Calculated properties

YScIn2N4 [P-1]
functional: DFT (PBE)
energy of formation: -0.7 eV/atom

orthorhombic tungsten manganese boride (W3Mn3B4) [#38]
functional: optB86b-vdW
remark: doubtful: it includes the strain energy of another functional's geometry
energy of formation: -0.4 eV/atom

hexagonal indium gallium bismuth bromide (InGaBiBr) [#186]
functional: SevenNet-l3i5 (machine-learned potential)
remark: doubtful: it includes the strain energy of another functional's geometry
energy of formation: -0.1 eV/atom

BaCaZr2O6 [I-42m]
functional: DFT (LDA)
remark: doubtful: it includes the strain energy of another functional's geometry
energy of formation: -3.7 eV/atom

trigonal NbTaCN [#156]
functional: DFT (r2SCAN)
energy of formation: -0.7 eV/atom

rhombohedral gallium aluminum selenide (GaAlSe3) [#161]
functional: DFT (PBE)
energy of formation: -0.6 eV/atom

trigonal cesium rubidium titanium fluoride (CsRbTiF6) [#156]
functional: PET-MAD-S 1.6 (machine-learned potential)
energy of formation: -3.6 eV/atom

Mg2SnGeO6 [R3]
functional: DFT (LDA)
energy of formation: -2.5 eV/atom